Crystal, Space group, System, Method, Remark, Static dielectric constant, observed
cubic ordered Ga0.75Al0.25N, #215, +1% axial strain along [111] at fixed cross-section, PBEsol, -, 10, -
Ga2AlP3, Imm2, -, PBE, -, 12, -
cadmium telluride, -, -, PBEsol, doubtful, 12, "static permittivity 10.2 (zincblende, 300 K)"
ilmenite NaSbO3, R-3, +1.2% biaxial strain in the (0001) plane, PBE, -, 8, -
AlGaPAs, Pmc21, -, PBEsol, doubtful, 12, -
LiInO2, I41/amd, +1.2% biaxial strain in the (001) plane, PBE, -, 29, -
tetragonal GeCS4, #82, -, PBEsol, -, 9, -
cubic Sr2TiGeO6, #225, -, PBEsol, -, 38, -
zinc-blende aluminum phosphide, -, "ε_[110] = -3%, uniaxial", PBEsol, -, 10, unstrained AlP (F-43m): static permittivity 9.8 (300 K)
rhombohedral Sr2BiTaO6, #148, -, PBEsol, -, 122, -
rhombohedral zinc chloride, #166, under 1.5 GPa, PBE+D3(BJ), -, 9, -
trigonal Sc2GaN3, #164, -, r2SCAN, -, 44, -
Na3PS4, I-43m, -, PBEsol, -, 11, -
rock-salt rubidium chloride, -, -, PBEsol, -, 5, static permittivity 5.2 (NaCl type)
rhombohedral RbBe2BO3F2, #155, -, PBEsol, -, 5, -
triclinic Li2H6SeSO10, #1, -, PBEsol, -, 6, -